Simulation summary

| Compound | System | Theory | Remark | Added area-specific resistance vs. the undoped boundary [fΩ m²] | Resistance-area product [fΩ m²] | Mean electron reflection probability [%] | Ballistic Landauer conductance per unit area [×10¹⁵ S/m²] |
|---|---|---|---|---|---|---|---|
| phosphorus impurity at a Σ13 (431)/[-111] symmetric tilt grain boundary in face-centered cubic copper | substituting for Cu, 1.02 solute atoms per nm² | r2SCAN + Landauer transport | this method missed its lab check on pure metals' clean boundaries; may not be converged | 0.081 | 0.222 | 20.4 | 0.9200 |
| fcc Ir Σ9 (221)[1-10] symmetrical tilt grain boundary containing F | substituting for Ir, 4.51 solute atoms per nm² | PBEsol with spin–orbit coupling + Landauer transport | the same calculation in r2SCAN missed its lab check on pure metals' clean boundaries; the solute changed the boundary's structure; may not be converged | 0.174 | 0.846 | 61.3 | 0.7247 |
| Ag at the Σ5 (310)[001] symmetric tilt grain boundary in bcc Mo | substituting for Mo, 6.37 solute atoms per nm² | r2SCAN + Landauer transport | this method missed its lab check on pure metals' clean boundaries; may not be converged | 0.797 | 1.46 | 64.3 | 0.4388 |
| Co on the Ni site at the (111) twin boundary in MnP-type NiSi | 2.63 solute atoms per nm² | LAK + Landauer transport | the same calculation in r2SCAN missed its lab check on pure metals' clean boundaries; the solute hardly binds there; the solute's site lies off the boundary plane; may not be converged | 0.11 | 1.74 | 51.3 | 0.2956 |
| N at the Σ13 (510)[001] symmetric tilt grain boundary in bcc W | interstitial, 1.3 solute atoms per nm² | PBEsol + Landauer transport | the same calculation in r2SCAN missed its lab check on pure metals' clean boundaries; may not be converged | 0.14 | 0.895 | 46.2 | 0.5169 |
| fcc Rh Σ9 (114)[1-10] symmetrical tilt grain boundary containing C | interstitial, 3.26 solute atoms per nm² | PBEsol + Landauer transport | the same calculation in r2SCAN missed its lab check on pure metals' clean boundaries; may not be converged | 0.128 | 0.547 | 56.3 | 1.030 |
| Sn at a (11-24)[1-100] STGB in hcp Ru | substituting for Ru, 1.55 solute atoms per nm² | LAK + Landauer transport | the same calculation in r2SCAN missed its lab check on pure metals' clean boundaries; may not be converged | -0.046 | 0.703 | 55.4 | 0.7882 |